Calculated properties

Within DFT-PBEsol, monoclinic Ca1 Cs2 S4 Zn2 (C2/m, No. 12) is found to have a formation energy from the elements of -1.30 eV per atom. Within DFT-PBEsol, cubic O7 Si2 Y2 (Fd-3m, No. 227) (-1% uniaxial strain parallel to [110]) is found to have an energy relative to the unstrained structure of 1.159 meV per atom and a tension-positive uniaxial stress of -3.595 GPa. orthorhombic Ca2 Pd2 Zn1 (Immm, No. 71) (under +5.4% shear between [010] and [100]) was studied in DFT-HSE06, where its average DOS within approximately ±0.2 eV of the Fermi level equals 0.329 states/eV per atom, its energy relative to the unstrained structure equals 7.211 meV per atom and its shear stress equals 1.966 GPa. Within SOGGA11, Ta3PdIr2 (P4/mmm) is found to have a formation energy from the elements of -0.55 eV per atom. CrMn2Cu (Fm-3m) was studied in PET-OMat-S (machine-learned potential) (remark: doubtful: the cell is unstable against strain in DFT), where its VRH shear modulus G equals 35.36 GPa, its isotropic Young's modulus in the Voigt–Reuss–Hill (VRH) scheme equals 92.36 GPa, its elastic stiffness coefficient c11 equals 89.15 GPa, its elastic stiffness coefficient c12 equals 74.41 GPa, its elastic stiffness coefficient c44 equals 85.75 GPa and its isotropic Poisson ratio (VRH) equals 0.306. Within SevenNet-l3i5 (machine-learned potential), BaAgInGa2 (Imm2) is found to have a min. optical phonon freq. at Γ (imag. as negative) of 48.35 cm⁻¹. Sn7C (Pm) was studied in DFT-PBEsol, where its formation energy from the elements equals 0.39 eV per atom. Within GW (G0W0@PBE), tetragonal Br1 Cs1 I1 Rb1 (P4/mmm, No. 123) is found to have a theoretical energy gap of 6.01 eV.